{"compound": "near-interface Si vacancy in SiO2/Si(111)", "system": "1.9 Å into the Si from interface 1, at a site bonded to 4 Si, Fermi level at the VBM of Si, against Si", "method": "HSE06 hybrid DFT", "remark": "one site in one model; the carrier is trapped on other atoms nearby; not checked against measurements", "formation energy (charge -2) [eV]": 5.36}
{"compound": "reaction Ti(CH3)Cl3* → Ti(CH2)Cl3* + H* on Al-terminated γ-TiAl(110) precovered with 6.6 C2H5 per nm²", "system": "1.37 nm² cell", "method": "harmonic transition-state theory on RPBE//rev-vdW-DF2", "remark": "the surface itself rearranges; an adsorbed state may be short-lived; the layer rearranges into a higher form than its reference, and a lower one may exist; may include a further rebuilding of the surface; may be too fast, as any rise to the separated fragments isn't counted; the reactant is unbound in this method, so this means little", "log10 of the forward rate constant in s⁻¹ (200 °C)": -25.6, "log10 of the forward rate constant in s⁻¹ (300 °C)": -19.1, "log10 of the forward rate constant in s⁻¹ (400 °C)": -14.5}
{"compound": "V_O in amorphous In-Ga-Zn-O (In:Ga:Zn = 2:1:3 at. ratio)", "system": "Fermi level at the conduction band minimum, against ½O2", "method": "DD-PBE0", "remark": "a learned potential made the glass; not checked against measurements", "standard deviation over sites of the formation energy (charge +2) [eV]": 0.77}
{"compound": "tantalum hemicarbide", "space_group": "P-3m1", "system": "Zr diffusion via vacancies, on Ta's site, paired with a vacancy of Ta", "method": "optB86b-vdW on r²SCAN geometries", "remark": "not checked against measurements; activation energies built on it missed their lab check", "migration barrier (within the (001) plane) [eV]": 3.47, "upper bound on the migration barrier (in all three dimensions) [eV]": 5.93, "top of the highest hop in which the guest moves (above the lowest guest-vacancy pair) [eV]": 3.47}
{"compound": "a-In–Ga–Zn–O with cation ratio In:Ga:Zn = 1:4:1", "system": "O atom (bonded to 1 In and 2 Ga; 2.76 Å from the defect) at an O vacancy holding one H (charge +1; as H on metal; the missing O was bonded to 1 In, 1 Ga and 2 Zn; nearest metals Zn at 1.9 Å, Zn at 1.9 Å, In at 2.2 Å, Ga at 2.5 Å and Ga at 3.6 Å)", "method": "r2SCAN meta-GGA", "remark": "not checked against measurements; a learned potential made the glass; without the cell's charged background, about 0.2 eV higher per unit of positive charge; with the core hole its sign may differ", "initial-state O 1s binding-energy shift (relative to its element's mean in the defect-free film) [eV]": 0.64, "initial-state O 1s binding-energy shift (relative to the same atom without the defect) [eV]": 0.06}
{"compound": "gallium nitride", "system": "Mn substitutional on Ga complexed with a Li interstitial (Mn_Ga–Li_i), charge 0, spin 5/2, about Cs symmetry, nucleus: Ga with 4 N at 1.90 to 1.96 Å, 3.09 Å from the atom with the most spin, mean of 2 alike", "method": "PBEsol on HSE06 geometries", "quadrupole coupling eQVzz/h of ⁶⁹Ga [MHz]": -9.69, "net spin on the atom (in its Voronoi cell) [electrons]": 0.018}
{"compound": "diamond (carbon)", "system": "Ge-vacancy complex (Ge_C–V_C), charge +1, spin 1/2, about C2h symmetry, nucleus: C with 4 C at 1.51 to 1.55 Å, 1.51 Å from the atom with the most spin, mean of 4 alike", "method": "PBEsol on HSE06 geometries", "isotropic ¹³C hyperfine coupling a [MHz]": -4.27, "axial ¹³C hyperfine coupling b (A∥ = a + 2b) [MHz]": 1.68, "net spin on the atom (in its Voronoi cell) [electrons]": 0.008}
{"compound": "gas-phase reaction of MoO2I2 with CH3CH(CH3)OH giving MoO2(CH3CH(CH3)O)I and HI", "method": "PBE0-D3(BJ)//ωB97X-D3(BJ)", "remark": "the same calculation in ωB97M-V missed its lab check on activation energies", "activation enthalpy at 298 K (from separated reactants, singlet path) [kJ/mol]": 26.0}
{"compound": "SiH3N(CH3)2* on CoSi2(111) (Si-terminated) with 9.0 Cl per nm² pre-adsorbed", "system": "1.12 nm² cell", "method": "RPBE//rev-vdW-DF2", "remark": "the same calculation in rev-vdW-DF2 missed its lab check on clean surfaces; the surface itself rearranges; may include a further rebuilding of the surface", "adsorption energy (negative if bound) [eV]": 0.14}
{"compound": "CO-substituted 1T-SnS2 single layer, CO on the S sublattice, free-standing", "method": "r²SCAN+rVV10", "remark": "such values missed their lab check", "transition level above valence band (-1/-2) [eV]": 2.58, "transition level below conduction band (-1/-2) [eV]": -0.63, "transition level relative to the vacuum level (-1/-2) [eV]": -4.53}
{"compound": "zinc-blende CdTe", "space_group": "F-43m", "system": "interstitial H next to interstitial H, charge 0, atom: Cd with 4 Te at 2.83 to 2.84 Å, 5.4 Å from the defect", "method": "HSE06 ΔSCF on r²SCAN geometries", "remark": "such values missed their lab check, which had only other elements", "core-level Cd 3d binding-energy shift (relative to the perfect crystal) [eV]": -0.01}
{"compound": "the reaction H2O* → OH* + H* on Ru(10-15) precovered with 2.2 tmm per nm²", "system": "1.35 nm² cell, tmm: trimethylenemethane", "method": "rev-vdW-DF2", "remark": "this method missed its lab check on clean surfaces' barriers; the layer has a lower arrangement that the search missed; counts from the reactant's rearranged layer; the search may have missed a lower arrangement of the layer", "energy of the transition state less that on the clean surface, both relative to the gas [eV]": 0.39}
{"compound": "amorphous SiOₓ with x = 1.5 (modelled as Si44O66)", "system": "reaction Si-O + H2 → Si-H + H-O of one molecule with one Si-O bond, mean over 3 typical bonds", "method": "rev-vdW-DF2 on r²SCAN+rVV10 geometries", "remark": "the same calculation in r2SCAN+rVV10 missed its lab check on reaction energies; the glass is a bond-switching model; at some sites the attacked bond doesn't fully break", "reaction energy (from the free gas and the empty glass, negative if favourable) [eV]": 1.61}
{"compound": "free-standing ZrO2 slab (parent phase: polar orthorhombic Pca21, orientation: (111), cation layers: 6)", "system": "polar axis c, with 1 × (OH⁻ added on the positive face and H⁺ added on the negative face), doped with 2 La for Zr and 1 O vacancy per 46 Å² cell, dopants in the outermost cation layer at the polarization's negative face", "method": "LDA on r²SCAN+rVV10 geometries", "remark": "not checked against measurements; includes a lasting rearrangement of the host", "solution energy (taking up hexagonal La2O3 and giving off monoclinic ZrO2) [eV per La]": -0.823}
{"compound": "Ir35Ta65 in the amorphous state", "system": "melt-quenched", "method": "r²SCAN on PBEsol geometries", "remark": "not fully relaxed; a learned potential made the glass", "rough share of the projected density of states at the Fermi level (on Ir) [%]": 28, "rough share of the projected density of states at the Fermi level (on Ta) [%]": 72}
{"compound": "AlBr2I on Al-terminated D0₂₃-ZrAl3(110)", "method": "RPBE//rev-vdW-DF2", "remark": "the same calculation in rev-vdW-DF2 missed its lab check on binding energies", "harmonic free energy of adsorption at 10 Pa (200 °C) [eV]": -0.16, "harmonic free energy of adsorption at 10 Pa (300 °C) [eV]": 0.11, "harmonic free energy of adsorption at 10 Pa (400 °C) [eV]": 0.37}